Nb on Zr's site next to Sr on Zr's site in monoclinic ZrO2 in P21/c (charge 0, spin 1/2, about C1 symmetry) was studied in PBEsol on HSE06 geometries (remark: this charge is never the stable one), where its integrated spin density summed over all Nb sites equals 0.00 electrons, its integrated spin density summed over all O sites equals 1.00 electrons, its integrated spin density summed over all Sr sites equals 0.02 electrons and its integrated spin density summed over all Zr sites equals -0.02 electrons.